DFT results

Crystal; Space group; System; Functional; Remark; Result
monoclinic TbHo3S6; P2_1/m; N_S center, Wyckoff position 2e at (0.4, 0.25, 0.56); r²SCAN with HSE06 band edges; further charges may be stable; "unpaired-electron count n_unp at a net charge of 0 1; unpaired-electron count n_unp at a net charge of -1 0.00"
rutile stannic oxide; P4_2/mnm; (H_i–Va_Sn) defect complex; DFT-HSE06; "the host may rearrange around v_Sn–H_i(0); v_Sn–H_i can rearrange into a lower defect"; "metastable (-1/0) thermodynamic transition level above the valence band edge 2.08 eV; metastable (-1/0) thermodynamic transition level below the conduction band edge 0.76 eV"
tetragonal Ba3In2O6; I4/mmm; K_Ba center, Wyck. 4e, frac. coords 0 0 0.18, defect's lowest-energy growth limit; r²SCAN with HSE06 band edges; further charges may be stable; "formation energy at the VBM for charge state +1 2.29 eV; formation energy at the VBM for charge state 0 1.51 eV; formation energy at the VBM for charge state -1 1.92 eV"
rhombohedral Cu6Zn3As4S12; R3; small electron polaron; DFT-r2SCAN; no self-trapped carrier was found; stabilisation energy of the self-trapped state 0.00 eV
wolframite-type magnesium molybdate; P2/c; C_O center, at (x, y, z) = (0.28, 0.39, 0.06), Wyckoff 4g; DFT-HSE06; -; "(+3/+4) thermodynamic transition level above the valence band edge 1.92 eV; (+3/+4) thermodynamic transition level below the conduction band edge 2.03 eV"
triclinic C10H16N2O7; P1; small electron polaron; r²SCAN+rVV10; -; "stabilisation energy of the self-trapped state 0.55 eV; level position below the CBM 1.18 eV; energy cost of the lattice distortion 0.63 eV"
tetragonal GaAlP2; P-4m2; P_Ga center; DD-RSH-CAM; -; "(+1/+2) thermodynamic transition level above the valence band edge 1.23 eV; (+1/+2) thermodynamic transition level below the conduction band edge 1.17 eV; (0/+1) thermodynamic transition level above the valence band edge 1.49 eV; (0/+1) thermodynamic transition level below the conduction band edge 0.91 eV; (-1/0) thermodynamic transition level above the valence band edge 2.30 eV; (-1/0) thermodynamic transition level below the conduction band edge 0.10 eV"
(1 1 0) T2-V5SiB2 surface; -; a half layer of V termination above V2Si2 and, on the other side, a half layer of V termination above B; DFT-r2SCAN; -; "average surface energy 3.50 J/m2; mean direction-averaged surface stress (tensile positive) 2.6 N/m"
monoclinic monocalcium aluminate; P2_1/m; O_i center; r²SCAN with HSE06 band edges; further charges may be stable; "ZPL energy for hole capture by the -2 charge state 3.82 eV; relaxation energy for hole capture in charge state -2 1.34 eV; mean energy of the phonons coupled to hole capture by a centre of charge -2 64 meV; lower limit on the Huang–Rhys factor for hole capture by a center of charge -2 21.0; classical activation energy for non-radiative capture of a hole by the defect with charge -2 1.14 eV; photoluminescence peak energy for radiative recombination of a valence-band hole with the defect in charge state -2 2.48 eV"
GaN; P63mc; Ca migration by the vacancy mechanism, wurtzite, on Ga's site, paired with a vacancy of Ga, charge -4; DFT-r2SCAN; The guest and the vacancy have formal charges of one sign, so they may repel, and be kept together only by the definition; "E_m in the (0 0 1) plane 2.23 eV; peak energy of the highest guest-atom jump 0.61 eV; upper limit of the migration energy for three-dimensional diffusion 2.57 eV"
wurtzite cadmium selenide; -; F_Se center; DD-RSH-CAM; -; "(0/+1) thermodynamic transition level above the valence band edge 2.09 eV; (0/+1) thermodynamic transition level below the conduction band edge 0.02 eV"
(0 0 1) orthorhombic Sr3Se2S surface; Immm; Se termination above Sr, from the bulk band edges; r²SCAN+rVV10; -; ionization potential 5.1 eV
monoclinic Tl2HfSe3; P2_1/m; Va_Hf center; r²SCAN+rVV10 with HSE06 band edges; further charges may be stable; "(-4/0) thermodynamic transition level above the valence band edge 0.12 eV; (-4/0) thermodynamic transition level below the conduction band edge 0.91 eV"
(0 1 0) orthorhombic Ce4NS3Cl3 surface; Cmc2_1; S termination above 2 Cl; DFT-r2SCAN; -; "offset of occupied surface levels above the VB edge 0.20 eV; mean in-plane tensile surface stress 0.4 N/m"
ZnTe; -; Si migration by the interstitial mechanism, zinc-blende, charge +2; DFT-r2SCAN; this method missed its lab check; 3D migration barrier 1.17 eV
(2 0 1) orthorhombic potassium tritelluride surface; Pnma; 2 Te termination above Te, from the bulk band edges; r²SCAN+rVV10; -; E_vac − E_CBM 3.5 eV
monoclinic Rb2Ag4S3; C2/m; P_S center, 4i, frac. coords. 0.03 0 0.77, growth conditions minimizing the defect's E_form; r²SCAN with HSE06 band edges; -; defect formation energy E^f for a mid-gap Fermi level 2.50 eV
monoclinic In6Se7; P2_1/m; Br_Se center, Wyck. 2e, frac. coords 0.83 0.25 0.97, defect's lowest-energy growth limit; r²SCAN+rVV10 with HSE06 band edges; further charges may be stable; "formation energy at the VBM for charge state +1 0.06 eV; formation energy at the VBM for charge state 0 0.36 eV"
(0001) trigonal Sb2Se surface; P-3m1; Sb termination above Sb and Sb and, on the other side, Se termination above Sb; r²SCAN+rVV10; -; "average surface energy 0.21 J/m2; cleavage energy E_cl 25.7 meV/Å^2; mean direction-averaged surface stress (tensile positive) 0.6 N/m"
alpha-quartz silicon dioxide; -; (Hf_Si–Ga_Si) defect complex; DFT-HSE06; Ga_Si–Hf_Si(0) has rearranged away from the named sites; E_bind (neutral pair from neutral constituents, positive = bound) 0.35 eV
monoclinic Hg2(AsO4)F; C2/c; Co_Hg center, Wyckoff site 8f, x = 0.15, y = 0.39, z = 0.84, chemical potentials fixed by the decomposition phases; r²SCAN with HSE06 band edges; -; "formation energy at the VBM for charge state +2 -0.94 eV; formation energy at the VBM for charge state +1 -1.01 eV; formation energy at the VBM for charge state 0 0.38 eV"
Li2ZnSnSe4; Pc; Zn on Sn's site; r²SCAN with HSE06 band edges; further charges may be stable; "ZPL energy for electron capture by the -1 charge state 1.10 eV; Franck-Condon shift d_FC for capture of an electron by a center of charge -1 0.60 eV; mean phonon energy of the q → q − 1 electron-capture transition with q = -1 24 meV; lower bound on the HR factor for electron capture at charge -1 25.3; classical electron capture barrier for charge state -1 0.11 eV; PL band maximum ħω_max for radiative capture of a CBM electron in charge state -1 0.50 eV"
(0 0 1) monoclinic AgAs3O8 surface; C2/m; a half layer of Ag termination above O; DFT-r2SCAN; -; specific surface energy 0.3 J/m2
CuC3NH4I; P-1; O on N's site, in equilibrium with the phases into which the crystal would decompose; r²SCAN+rVV10 with HSE06 band edges; further charges may be stable; defect formation energy E^f for a mid-gap Fermi level 1.39 eV